PET-OMat-S (machine-learned potential) gives a 2D sheet of SnGeSe4 in C2/m, No. 12 (1L nanosheet) (remark: doubtful: it includes the strain energy of another functional's geometry) a formation enthalpy of -0.2 eV atom⁻¹.

GGA-PBEsol gives the (1 1 0) facet of InLi in Pm-3m, No. 221 (slab thickness = 9.4 Å) (remark: doubtful) a near-Fermi-level density of states (DOS, window half-width ≈ 0.2 eV) of 0.270 states/eV per atom.

revPBE+D3(BJ) predicts that In6Te2Se3S in Cm, No. 8 has a CBM effective mass of 0.09 m0.

GGA-PBEsol predicts that the (010) surface of VMo2GeSi5 in Cm (4.5 Å film) has a work function φ of 4.6 eV.

vdW-DF-cx gives SnHf3Si2Ge2O16 in Pmm2, No. 25 a computed band gap Eg of 1.6 eV.

BLYP predicts that the (11-20) facet of Ga2CO in P3m1, No. 156 (slab thickness = 8.3 Å) (remark: doubtful: it includes the strain energy of another functional's geometry) has a γ_surf of 1.0 J m-2.

GGA-PBE predicts that the (10-10) facet of PtMnTe2 in P-3m1, No. 164 (slab thickness = 14.8 Å) has a near-Fermi-level density of states (DOS, window half-width ≈ 0.2 eV) of 0.502 states/eV per atom, a spin polarisation in the vicinity of the Fermi level of -1.61 % and a max. atomic spin moment ms of 4.158 μ_B.

r²SCAN predicts that As on the Se site (As(Se)) in antifluorite Li2Se (substituted fraction x = 1/16) has an a-axis length of 5.993 angstrom, a doped-site bond distance d_avg, averaged over the 8 nearest neighbours of 2.611 angstrom and a change in average atomic volume of 0.394 %.

PBE+D3(BJ) predicts that a 2D sheet of WNbS2Se2 in Cm, No. 8 (thickness of 2 layers) has an average nearest-neighbor distance of 2.462 angstrom, a geometric thickness (center to center of the outermost atoms) of 9.349 angstrom and an average spacing between neighboring layers of 6.059 angstrom.

DFT-LDA gives a neutral Se antisite on the S site (Se(S)) in Zr2SSe3 in Cm, No. 8 (36-site supercell, all Δμ = 0 relative to the elemental phases) (remark: doubtful: it includes the strain energy of another functional's geometry) a formation energy of 0.5 eV.

GGA-PBEsol gives MoTiN2 in P-6m2, No. 187 (remark: doubtful: it includes the strain energy of another functional's geometry) a formation enthalpy of -1.2 eV atom⁻¹.

GGA-PBEsol gives R8 Ge an a-axis length of 9.862 angstrom and a unit-cell parameter c of 5.864 angstrom.

r²SCAN gives Li3PSe4 in I-42m, No. 121 a computed maximum gap around the Fermi energy of 2.195 eV and a computed energy of the lowest unoccupied state relative to the highest occupied state of 2.195 eV.

PBE+D3(BJ) predicts that a sheet of Hf2SSe3 in C2/m (1 layer) has a formation enthalpy of -1.3 eV atom⁻¹.

GGA-PBE predicts that Sn substituting for Bi in a sheet of GeBiInTe4 (under +1% of biaxial strain in its plane, 1 in 4) has a computed maximum gap around the Fermi energy of 0.281 eV and a computed energy of the lowest unoccupied state relative to the highest occupied state of 0.000 eV.

GGA-PBEsol gives the (1 0 0) facet of NbTaP2 in Imm2, No. 44 (slab thickness = 9.9 Å) an average nearest-neighbor distance of 2.466 angstrom, a distance between the top and bottom atomic planes of the slab of 8.401 angstrom and a minimum nearest-neighbour distance of 2.385 angstrom.